Simulation summary

PBEsol ΔSCF on HSE06 geometries gives an O atom (bonded to 3 Al at 1.77 to 1.83 Å; 2.3 Å from the defect's centre; 3.7 Å into the amorphous Al2O3 from the interface) at an O vacancy (charge 0; 3.1 Å into the amorphous Al2O3 from the interface) in a stack of a-HfO2 on a-Al2O3 (remark: atoms' shifts narrowly missed their lab check; one small model of the interface) a XPS binding-energy shift of O 1s from the same atom's defect-free value of 0.01 eV, an O 1s core-level shift in the initial-state approximation, with respect to the same atom in the absence of the defect of 0.25 eV and a final-state component of the O 1s CLS vs. the same atom in the defect-free cell of -0.24 eV.
LAK ΔSCF on r2SCAN geometries predicts that an O atom (neighbours Ga at 1.98 Å (which has 4 O), In at 2.05 Å (4 O), In at 2.06 Å (5 O), Zn at 2.11 Å (4 O); 1.87 Å from the defect) at an O vacancy (charge +2; the missing O was bonded to 3 In and 1 Zn; nearest metals Zn at 2.1 Å, In at 2.3 Å, In at 2.4 Å, In at 2.6 Å and Ga at 3.8 Å) in a-InGaZnO (In:Ga:Zn = 3:1:1) (remark: not checked against measurements; a learned potential made the glass; without the cell's charged background, about 0.2 eV higher per unit of positive charge) has an oxygen 1s core-level binding energy minus its mean value in the film without defects of 1.49 eV.
LAK ΔSCF on r2SCAN geometries gives an O atom (of a hydroxyl; neighbours Ga at 1.90 Å (which has 4 O), Ga at 2.15 Å (6 O), In at 2.59 Å (5 O); H at 0.986 Å; 0.99 Å from the defect) at interstitial H (charge +1; as a hydroxyl; nearest metals Ga at 2.3 Å, Ga at 2.7 Å, In at 2.7 Å, Ga at 2.8 Å and Ga at 2.9 Å) in amorphous indium gallium oxide with an atomic In:Ga ratio of 1:2 (remark: a learned potential made the glass; includes a lasting rearrangement of the glass; without the cell's charged background, about 0.2 eV higher per unit of positive charge) an oxygen 1s core-level binding energy minus its mean value in the film without defects of 1.33 eV.
PBEsol ΔSCF on r2SCAN+rVV10 geometries gives an O atom (bonded to C and Ti; one of 2 alike) of intact adsorbed Ti(OiPr)4 on adsorbate-free β-Si3N4(0001) (coverage 0.67 per nm²) (remark: not checked against measurements; the surface is metastable, as it has a lower form) a ΔE_B O 1s vs. gas-phase Ti(OiPr)4 O bonded to C and Ti of 0.74 eV.
HSE06 ΔSCF on r2SCAN geometries gives an aluminum dopant on an yttrium site complexed with interstitial oxygen in bixbyite yttrium(III) oxide (charge +2, on the Y site with 6 O at 2.25 to 2.33 Å, atom: O with 2 O at 1.46 to 1.47 Å and 1 Al at 1.93 Å, part of the defect) (remark: such values missed their lab check) an O 1s core-level binding energy shift from the defect-free crystal of 7.01 eV.
HSE06 ΔSCF gives an O atom (bonded to 1 O at 1.46 Å, 1 Zn at 2.02 Å and 1 In at 2.17 Å; bonded to the added O; 0.6 Å into the amorphous InGaZn4O7 from the interface) at interstitial O (charge 0; 0.3 Å into the amorphous Al2O3 from the interface) in a stack of amorphous Al2O3 on amorphous InGaZn4O7 (remark: atoms' shifts narrowly missed their lab check; one small model of the interface) an O 1s binding energy shift relative to the average inside the defect-free amorphous InGaZn4O7 of 2.35 eV.
HSE06 ΔSCF predicts that an O atom (bonded to 3 Al at 1.78 to 1.84 Å; 4.6 Å from the defect's centre; 3.6 Å into the amorphous Al2O3 from the other interface) at an O vacancy (charge +2; 5.4 Å into the amorphous Al2O3 from the interface) in a stack of β-Ga2O3(-201) capped with amorphous Al2O3 (remark: atoms' shifts narrowly missed their lab check; one small model of the interface; the glass has partly ordered; includes a wider rearrangement of the stack; atoms move off their sites) has a XPS binding-energy shift of O 1s from the same atom's defect-free value of 1.40 eV.
r2SCAN ΔSCF gives an O atom (neighbours Zn at 1.87 Å (which has 4 O), Ga at 1.90 Å (3 O), In at 2.04 Å (5 O); 3.27 Å from the defect) at an O vacancy (charge 0; the missing O was bonded to 2 Ga and 1 Zn; nearest metals Zn at 1.6 Å, Ga at 1.7 Å, Ga at 2.3 Å, Ga at 2.8 Å and Zn at 3.7 Å) in a-InGaZnO (In:Ga:Zn = 1:2:1) (remark: not checked against measurements; a learned potential made the glass) an oxygen 1s core-level binding energy minus its mean value in the film without defects of -0.23 eV.
r2SCAN ΔSCF on r2SCAN+rVV10 geometries gives an O atom (in C4H10AlO; bonded to C and Al) of reacted AlMe2(OiPr) (split into C4H10AlClO (with Cl from the slab, with no bond to the surface) and CH3 (on Ge)) on Si0.5Ge0.5(100)(2×1) surface with one chlorine atom bonded to each end of every dimer (coverage 0.82 per nm²) (remark: not checked against measurements; one random arrangement of the alloy; other products may be lower) a BE(O 1s) − BE(O 1s of O bonded to C and Al in AlMe2(OiPr) gas) of -0.47 eV, an initial-state part of the O 1s shift (relative to O bonded to C and Al in gaseous AlMe2(OiPr)) of 0.64 eV and a final-state (screening) part of the O 1s shift (relative to O bonded to C and Al in gaseous AlMe2(OiPr)) of -1.11 eV.
LAK ΔSCF on r2SCAN geometries gives an O atom (neighbours In at 2.15 Å (which has 6 O), In at 2.16 Å (5 O), In at 2.18 Å (6 O), In at 2.31 Å (5 O); 2.44 Å from the defect) at an O vacancy holding one H (charge +1; as H on metal; the missing O was bonded to 4 In; nearest metals In at 2.1 Å, In at 2.2 Å, In at 2.2 Å, In at 2.4 Å and In at 3.8 Å) in amorphous indium zinc oxide with an atomic In:Zn ratio of 5:1 (remark: not checked against measurements; a learned potential made the glass; includes a lasting rearrangement of the glass; without the cell's charged background, about 0.2 eV higher per unit of positive charge) an oxygen 1s core-level binding energy minus its mean value in the film without defects of 0.41 eV.
r2SCAN ΔSCF on r2SCAN+rVV10 geometries gives an O atom (bonded to O, and to Hf of the surface) of intact adsorbed O3 on fluorinated m-HfO2(-111) at a coverage of 18.3 F atoms nm⁻² (coverage 0.76 per nm²) (remark: not checked against measurements; the surface is metastable, as it has a lower form; less sure, as electrons probably drifted into a level that the hole pulls down) an O 1s BE shift (reference: O attached to O in O3 vapor) of -1.51 eV and a final-state relaxation contribution to the O 1s chemical shift referenced to O bonded to O in the free O3 molecule of -3.24 eV.
r2SCAN ΔSCF predicts that an O atom (neighbours Ga at 1.88 Å (which has 4 O), Ga at 1.88 Å (4 O), Ga at 1.94 Å (4 O)) in amorphous indium gallium oxide with an atomic In:Ga ratio of 1:5 (defect-free, quenched sample 5) (remark: not checked against measurements; a learned potential made the glass) has an oxygen 1s core-level binding energy minus its mean value in the film without defects of 0.52 eV.